Relaxed structures from a DFT study of the reaction O-V(NEtMe)3* + H2O → O-V(NEtMe)2(OH)* + HNEtMe (co-reactant's ligand exchange; following O-H* + V(NEtMe)4 → O-V(NEtMe)3* + HNEtMe; the grafted V is bonded to one O of the surface) on α-cristobalite SiO2(101) with 4.9 single silanols per nm²

They can include metastable forms and reference structures, such as a clean host or a free molecule. Learned potentials proposed many of the starting structures, and made any amorphous part.

A slab (C6H32N2O65Si32V, net moment 1 μB), relaxed in r2SCAN+rVV10 with the first 40 atoms held:
138
Lattice="12.8567 0 0 -2.0524 12.6918 0 0 0 27.5" pbc="T T F"
H 7.08 2.814 6
H 3.353 5.987 6
H -0.375 9.16 6
H 8.755 12.333 6
H 1.73 0.184 6.474
H 10.859 3.357 6.474
H 7.132 6.53 6.474
H 3.405 9.703 6.474
O 5.86 1.102 7.332
O 2.133 4.275 7.332
O 11.262 7.448 7.332
O 7.535 10.621 7.332
Si 6.589 2.542 7.355
Si 2.862 5.715 7.355
Si -0.866 8.888 7.355
Si 8.264 12.061 7.355
Si 2.254 0.294 7.843
O 9.266 0.518 7.774
Si 11.383 3.467 7.843
O 5.539 3.691 7.774
Si 7.656 6.64 7.843
O 1.812 6.864 7.774
Si 3.929 9.813 7.843
O 10.942 10.037 7.774
O 0 2.816 7.898
O 9.129 5.989 7.898
O 5.402 9.162 7.898
O 1.675 12.335 7.898
Si 5.232 0.017 8.345
O 2.383 1.84 8.29
Si 1.505 3.19 8.345
O 11.512 5.013 8.29
Si 10.634 6.363 8.345
O 7.785 8.186 8.29
Si 6.907 9.536 8.345
O 4.058 11.358 8.29
O 7.806 2.577 8.414
O 4.078 5.75 8.414
O 0.351 8.923 8.414
O 9.48 12.096 8.414
Si 5.38 4.894 8.85
Si 10.776 11.239 8.845
Si 9.105 1.72 8.85
O 10.409 2.673 8.865
O 6.682 5.849 8.863
Si 1.649 8.065 8.854
O 2.954 9.017 8.864
O -0.775 12.19 8.867
O 5.23 0.633 9.844
O 1.535 3.798 9.839
O 10.682 7.007 9.822
O 6.949 10.168 9.825
O 8.897 1.155 10.347
O 5.204 4.326 10.349
O 10.539 10.657 10.331
O 1.446 7.498 10.355
O 9.285 5.27 11.198
O 5.475 8.491 11.209
Si 4.611 0.373 11.317
O 0.12 2.11 11.286
Si 0.906 3.526 11.297
Si 10.024 6.708 11.256
Si 6.274 9.899 11.259
O 1.755 11.656 11.274
O -0.125 4.729 11.635
O 8.963 7.872 11.606
O 5.267 11.107 11.599
O 3.612 1.579 11.722
Si 9.419 1.324 11.869
Si 5.708 4.537 11.873
Si 1.938 7.682 11.888
Si 11.057 10.802 11.852
O 10.887 0.679 12.031
O -0.334 10.152 12.004
O 7.184 3.922 12.095
O 3.412 7.057 12.09
O 9.556 2.881 12.291
O 5.821 6.103 12.26
Si 4.948 7.458 12.347
O 2.049 9.235 12.314
O -1.662 12.348 12.307
O 5.795 0.352 12.419
Si 12.419 1.048 12.38
O 2.065 3.555 12.419
Si 8.732 4.266 12.35
O 11.179 6.734 12.391
O 7.429 9.869 12.392
Si 1.181 10.603 12.368
Si 8.748 9.007 12.74
O 8.383 0.553 12.834
Si 3.417 2.753 12.831
O 4.674 3.767 12.832
Si -0.357 5.871 12.755
O 0.905 6.877 12.845
O 10.018 10.006 12.806
Si 5.086 12.215 12.772
O 8.942 4.996 13.8
O 5.099 8.162 13.812
O 1.301 11.288 13.815
O -0.257 1.697 13.857
H 9.842 4.949 14.151
O -0.7 5.173 14.191
H 8.666 7.343 14.222
H 5.998 8.239 14.154
O 8.468 8.288 14.177
H 4.647 10.591 14.222
O 4.994 11.489 14.217
O 3.318 2.204 14.341
H -0.319 4.3 14.342
H 0.318 1.188 14.467
H 2.562 1.688 14.673
H 11.077 9.103 15.056
H 4.901 0.456 15.275
H 10.791 10.819 15.295
O 1.533 0.435 15.516
V 0.648 11.637 15.47
H 0.314 8.154 15.578
C 11.2 9.924 15.773
N -0.234 10.139 16.014
C 5.019 0.23 16.338
C 0.5 8.926 16.335
H 1.201 0.69 16.383
H 1.573 9.125 16.357
H 3.951 12.451 16.441
H 5.691 2.23 16.74
N 1.94 11.949 16.715
H 9.359 9.494 16.795
H 3.972 1.991 17.033
C 10.413 9.623 17.043
C 4.954 1.528 17.133
H 0.21 8.521 17.312
H 10.757 8.706 17.521
H 10.506 10.442 17.76
C 2.076 11.409 18.051
H 5.17 1.372 18.191
H 1.294 10.678 18.245
H 3.054 10.925 18.172
H 2 12.195 18.81

A slab (C6H32N2O65Si32V, net moment 1 μB), relaxed in r2SCAN+rVV10 with the first 40 atoms held:
138
Lattice="12.8567 0 0 -2.0524 12.6918 0 0 0 27.5" pbc="T T F"
H 7.08 2.814 6
H 3.353 5.987 6
H -0.375 9.16 6
H 8.755 12.333 6
H 1.73 0.184 6.474
H 10.859 3.357 6.474
H 7.132 6.53 6.474
H 3.405 9.703 6.474
O 5.86 1.102 7.332
O 2.133 4.275 7.332
O 11.262 7.448 7.332
O 7.535 10.621 7.332
Si 6.589 2.542 7.355
Si 2.862 5.715 7.355
Si -0.866 8.888 7.355
Si 8.264 12.061 7.355
Si 2.254 0.294 7.843
O 9.266 0.518 7.774
Si 11.383 3.467 7.843
O 5.539 3.691 7.774
Si 7.656 6.64 7.843
O 1.812 6.864 7.774
Si 3.929 9.813 7.843
O 10.942 10.037 7.774
O 0 2.816 7.898
O 9.129 5.989 7.898
O 5.402 9.162 7.898
O 1.675 12.335 7.898
Si 5.232 0.017 8.345
O 2.383 1.84 8.29
Si 1.505 3.19 8.345
O 11.512 5.013 8.29
Si 10.634 6.363 8.345
O 7.785 8.186 8.29
Si 6.907 9.536 8.345
O 4.058 11.358 8.29
O 7.806 2.577 8.414
O 4.078 5.75 8.414
O 0.351 8.923 8.414
O 9.48 12.096 8.414
Si 9.101 1.72 8.847
Si 5.38 4.895 8.849
O 10.41 2.668 8.866
O 6.681 5.851 8.861
Si 1.648 8.062 8.852
O 2.951 9.018 8.865
Si 10.779 11.242 8.853
O -0.771 12.19 8.866
O 1.56 3.812 9.829
O 10.687 7.012 9.818
O 6.948 10.172 9.826
O 5.219 0.603 9.855
O 8.853 1.159 10.337
O 5.216 4.325 10.348
O 1.438 7.458 10.335
O 10.563 10.713 10.368
O 0.167 2.078 11.222
O 9.28 5.287 11.197
O 5.471 8.506 11.209
Si 4.628 0.381 11.346
Si 0.923 3.514 11.275
Si 10.04 6.715 11.258
Si 6.281 9.907 11.268
O 1.779 11.66 11.395
O -0.151 4.679 11.601
O 9.001 7.894 11.615
O 5.283 11.119 11.625
O 3.635 1.599 11.721
Si 9.406 1.335 11.845
O 10.879 0.682 11.933
Si 5.722 4.55 11.87
Si 1.943 7.618 11.864
Si 11.057 10.839 11.901
O 3.429 7.02 12.047
O 7.192 3.924 12.102
O -0.33 10.214 12.081
O 5.855 6.119 12.24
Si 12.376 1.102 12.34
O 9.568 2.889 12.263
Si 8.741 4.273 12.348
Si 4.953 7.455 12.333
O 2.031 9.172 12.279
O 5.831 0.392 12.427
O 2.067 3.553 12.408
O 11.206 6.719 12.38
O 7.44 9.865 12.396
Si 1.215 10.556 12.442
O -1.697 12.391 12.409
Si -0.357 5.811 12.738
O 8.414 0.56 12.847
Si 3.433 2.772 12.835
O 4.674 3.807 12.832
O 0.933 6.784 12.818
Si 8.762 9.014 12.758
O 10.021 10.029 12.843
Si 5.106 12.235 12.791
O 12.435 1.876 13.771
O 8.967 4.991 13.799
O 5.069 8.147 13.805
O 1.398 11.082 13.949
H 1.22 0.001 14.085
H 9.873 4.948 14.139
H -0.456 4.148 14.213
O -0.714 5.078 14.15
H 8.677 7.338 14.227
H 5.958 8.217 14.174
O 8.487 8.284 14.188
O 5.001 11.532 14.246
O 3.325 2.214 14.334
H 4.614 10.651 14.272
H 0.14 1.482 14.465
H 2.598 1.582 14.555
H -0.097 8.194 14.716
O 1.521 0.36 14.94
H 4.968 0.249 15.4
H 10.445 9.773 15.494
V 0.633 11.662 15.497
H 11.462 7.754 15.835
C -0.33 7.977 15.76
H 10.557 11.478 15.96
H 0.22 7.082 16.051
N -0.51 10.424 16.18
C 10.896 10.473 16.204
C 4.945 0.202 16.495
H 5.978 2.078 16.638
C 0.06 9.161 16.636
H 1.152 9.266 16.645
H 4.226 2.221 16.775
H 3.752 12.278 16.794
N 1.658 12.218 16.898
C 5.084 1.611 17.055
H 10.532 10.214 17.207
H -0.249 8.982 17.677
H 5.185 1.605 18.141
C 1.479 12.045 18.321
H 0.631 11.389 18.51
H 3.341 0.308 18.822
H 2.379 11.605 18.772

A slab (C6H32N2O65Si32V, net moment 1 μB), relaxed in r2SCAN+rVV10 with the first 40 atoms held:
138
Lattice="12.8567 0 0 -2.0524 12.6918 0 0 0 27.5" pbc="T T F"
H 7.08 2.814 6
H 3.353 5.987 6
H -0.375 9.16 6
H 8.755 12.333 6
H 1.73 0.184 6.474
H 10.859 3.357 6.474
H 7.132 6.53 6.474
H 3.405 9.703 6.474
O 5.86 1.102 7.332
O 2.133 4.275 7.332
O 11.262 7.448 7.332
O 7.535 10.621 7.332
Si 6.589 2.542 7.355
Si 2.862 5.715 7.355
Si -0.866 8.888 7.355
Si 8.264 12.061 7.355
Si 2.254 0.294 7.843
O 9.266 0.518 7.774
Si 11.383 3.467 7.843
O 5.539 3.691 7.774
Si 7.656 6.64 7.843
O 1.812 6.864 7.774
Si 3.929 9.813 7.843
O 10.942 10.037 7.774
O 0 2.816 7.898
O 9.129 5.989 7.898
O 5.402 9.162 7.898
O 1.675 12.335 7.898
Si 5.232 0.017 8.345
O 2.383 1.84 8.29
Si 1.505 3.19 8.345
O 11.512 5.013 8.29
Si 10.634 6.363 8.345
O 7.785 8.186 8.29
Si 6.907 9.536 8.345
O 4.058 11.358 8.29
O 7.806 2.577 8.414
O 4.078 5.75 8.414
O 0.351 8.923 8.414
O 9.48 12.096 8.414
Si 9.101 1.72 8.848
Si 1.648 8.062 8.848
O 10.41 2.669 8.866
Si 5.379 4.893 8.851
O 6.68 5.85 8.862
O 2.951 9.017 8.866
Si 10.784 11.243 8.852
O -0.773 12.198 8.864
O 5.223 0.642 9.835
O 1.541 3.82 9.827
O 10.674 7.012 9.819
O 6.932 10.158 9.834
O 8.864 1.157 10.341
O 5.207 4.315 10.347
O 1.425 7.449 10.325
O 10.625 10.699 10.37
O 0.126 2.123 11.243
O 9.249 5.31 11.209
Si 4.61 0.408 11.311
Si 0.9 3.549 11.277
Si 10.014 6.735 11.258
O 5.458 8.526 11.272
Si 6.27 9.926 11.287
O 1.776 11.677 11.321
O -0.156 4.728 11.61
O 8.984 7.926 11.606
O 5.284 11.155 11.622
O 3.594 1.608 11.684
Si 1.938 7.631 11.848
Si 9.402 1.346 11.853
Si 5.702 4.541 11.874
Si 11.086 10.858 11.91
O 10.874 0.697 11.973
O 3.407 6.998 12.033
O 7.174 3.919 12.109
O 5.828 6.11 12.234
O 2.059 9.193 12.217
O -0.296 10.274 12.199
O 9.557 2.904 12.255
O 5.807 0.431 12.394
Si 12.375 1.12 12.357
O 2.052 3.583 12.402
Si 8.72 4.283 12.353
O 11.175 6.747 12.386
Si 4.923 7.444 12.359
O 7.438 9.896 12.409
Si 1.285 10.592 12.423
O -1.69 12.418 12.387
Si -0.373 5.863 12.742
Si 3.399 2.768 12.813
O 4.656 3.782 12.834
O 0.903 6.852 12.821
Si 8.765 9.043 12.759
O 10.026 10.059 12.829
Si 5.076 12.275 12.782
O 8.402 0.575 12.853
O 12.48 1.864 13.801
O 8.939 4.989 13.81
O 4.972 8.068 13.855
O 1.647 11.157 13.89
H -0.891 12.523 14.113
H 9.844 4.957 14.152
O -0.718 5.155 14.17
H 8.657 7.369 14.233
O 8.529 8.324 14.197
H 5.817 8.383 14.192
O 4.917 11.594 14.241
O 3.261 2.174 14.3
H -0.386 4.257 14.292
H 4.084 11.129 14.382
H 0.126 1.414 14.502
H 2.563 1.517 14.505
H -1.075 8.734 14.927
O 1.516 0.154 14.961
H 2.03 8.325 15.125
H 5.052 0.539 15.331
H 11.051 10.298 15.297
V 0.773 11.589 15.442
H 0.647 7.322 15.585
C -1.179 9.503 15.701
C 1.459 7.937 15.971
N 0.105 10.035 16.128
C 5.002 0.462 16.42
H 5.801 2.443 16.616
H 2.118 7.291 16.554
H 11.149 9.058 16.553
H 4.046 2.374 16.744
H 3.861 12.632 16.743
C 0.947 9.079 16.842
N 1.791 12.328 16.762
C 4.969 1.863 17.017
H 1.798 9.624 17.26
H 0.373 8.677 17.689
H 5.065 1.846 18.103
C 1.549 12.183 18.184
H 0.76 11.453 18.358
H 3.289 0.439 18.634
H 2.46 11.852 18.7
